Computed values

1. AlInO3 (C2/m): DFT (PBEsol) (remark: doubtful) directional harmonic mean hole mass ⟨1/m_h*⟩⁻¹ 3.760 m_0
2. Si2OSe3 (C2/m): r2SCAN meta-GGA directional harmonic mean hole mass ⟨1/m_h*⟩⁻¹ 1.852 m_0
3. Lu4SnGeTe2 (I-4): OFR2 directional harmonic mean hole mass ⟨1/m_h*⟩⁻¹ 0.528 m_0
4. CsKSr2Bi2 (P4mm): DFT (PBEsol) directional harmonic mean hole mass ⟨1/m_h*⟩⁻¹ 0.651 m_0
5. GaSBr (Pmn21): HISS+SOC (remark: doubtful) directional harmonic mean hole mass ⟨1/m_h*⟩⁻¹ 0.812 m_0
6. YSiTe3 (P-31m), sheet, 3 layers: LDA+SOC directional harmonic mean hole mass ⟨1/m_h*⟩⁻¹ 0.211 m_0
7. CrSeI (P21/m): HSE12s directional harmonic mean hole mass ⟨1/m_h*⟩⁻¹ 0.603 m_0, largest local spin magnetic moment μ_spin 3.267 μB
8. LiRaFeF6 (P312): EV93 (remark: doubtful) directional harmonic mean hole mass ⟨1/m_h*⟩⁻¹ 5.699 m_0
9. AgTaN2 (I-42d): DFT (PBEsol) directional harmonic mean hole mass ⟨1/m_h*⟩⁻¹ 0.871 m_0, G_VRH 18.30 GPa, E_Hill 52.48 GPa, elastic constant C11 159.9 GPa, elastic constant C12 109.8 GPa, elastic constant C13 116.7 GPa
10. CuAgCdI4 (C2): DFT (PBEsol) directional harmonic mean hole mass ⟨1/m_h*⟩⁻¹ 0.551 m_0, ΔE_mix vs. I-42m Ag2CdI4 and I-42m Cu2CdI4 -0.867 meV/atom
11. AlInSe5 (Cc): rev-vdW-DF2 (remark: doubtful) directional harmonic mean hole mass ⟨1/m_h*⟩⁻¹ 1.122 m_0
12. ThOHCl (R-3m): DFT-LDA directional harmonic mean hole mass ⟨1/m_h*⟩⁻¹ 0.909 m_0
13. GeTeSe (P21/c): rev-vdW-DF2 (remark: doubtful: the gap is so narrow that the bands may be inverted) directional harmonic mean hole mass ⟨1/m_h*⟩⁻¹ 0.344 m_0
14. MnS6F2 (C2/m): r2SCAN+rVV10 (remark: not the ground state; doubtful) directional harmonic mean hole mass ⟨1/m_h*⟩⁻¹ 3.202 m_0
15. Sr3CoC3PN2 (Pm): DFT (PBEsol) directional harmonic mean hole mass ⟨1/m_h*⟩⁻¹ 2.298 m_0
16. LuBiO4 (C2/c): PBEsol+D3(BJ) directional harmonic mean hole mass ⟨1/m_h*⟩⁻¹ 2.895 m_0
17. Mg2AlIn3Te8 (C2): MGGAC directional harmonic mean hole mass ⟨1/m_h*⟩⁻¹ 0.634 m_0
18. CuAuAl2Se4 (I-4): TASK directional harmonic mean hole mass ⟨1/m_h*⟩⁻¹ 0.722 m_0
19. NaAg3ZrSe3S (R3m): DFT (PBEsol) directional harmonic mean hole mass ⟨1/m_h*⟩⁻¹ 0.618 m_0, G_VRH 11.55 GPa, E_Hill 31.30 GPa, highest Γ-point phonon frequency of the simulation cell 374.9 cm-1, ΔE_mix vs. P-43m NaAg3ZrSe4 and P-43m NaAg3ZrS4 -2.620 meV/atom, Poisson's ratio ν_H in the Hill approximation 0.355
20. La3In3Sc2O12 (R3): DFT (PBEsol) (remark: doubtful) directional harmonic mean hole mass ⟨1/m_h*⟩⁻¹ 5.030 m_0
21. Cu2LaSbO2SSe (Imm2): r2SCAN meta-GGA directional harmonic mean hole mass ⟨1/m_h*⟩⁻¹ 1.135 m_0, ΔE_mix vs. P4mm Cu2Sb2O2SSe and P4mm Cu2La2O2SSe -52.56 meV/atom
22. AgAuC2N2S2 (Cc): r2SCAN meta-GGA directional harmonic mean hole mass ⟨1/m_h*⟩⁻¹ 1.150 m_0, ΔE_mix vs. C2/c AgCNS and C2/c AuCNS 2.236 meV/atom
23. AgCrO3F (C2/m): r2SCAN+rVV10 (remark: doubtful) directional harmonic mean hole mass ⟨1/m_h*⟩⁻¹ 2.430 m_0
24. ordered AlAs0.2Sb0.8 (Imm2): r2SCAN+rVV10 directional harmonic mean hole mass ⟨1/m_h*⟩⁻¹ 0.310 m_0
25. ordered Ti0.25Hf0.75Se2 (P2/m): r2SCAN-L (remark: doubtful: the gap is so narrow that the bands may be inverted) directional harmonic mean hole mass ⟨1/m_h*⟩⁻¹ 0.233 m_0
26. Ca2CdI6 (P-31m), ultrathin sheet, layer count 4: DFT-LDA directional harmonic mean hole mass ⟨1/m_h*⟩⁻¹ 6.022 m_0
27. NbS2F2 (P-1): r2SCAN+D3(BJ) (remark: doubtful) directional harmonic mean hole mass ⟨1/m_h*⟩⁻¹ 3.696 m_0
28. Al3In5O12 (Imm2): HSEsol directional harmonic mean hole mass ⟨1/m_h*⟩⁻¹ 1.954 m_0
29. TeSe2 (C2/m), ultrathin sheet, layer count 2: rVV10 (remark: doubtful) directional harmonic mean hole mass ⟨1/m_h*⟩⁻¹ 0.422 m_0
30. Ga3SiCPN2 (Pm): MS-B86bl directional harmonic mean hole mass ⟨1/m_h*⟩⁻¹ 0.396 m_0, ΔE_mix vs. Pm Ga3SiCN3 and Pm Ga3SiCP3 144.4 meV/atom
31. LaTaN2O (Pmc2_1): optB88-vdW (remark: doubtful) directional harmonic mean hole mass ⟨1/m_h*⟩⁻¹ 1.539 m_0
32. Cs4KCuBi2 (R-3m): DFT (PBEsol) (remark: doubtful: the gap is so narrow that the bands may be inverted) directional harmonic mean hole mass ⟨1/m_h*⟩⁻¹ 0.891 m_0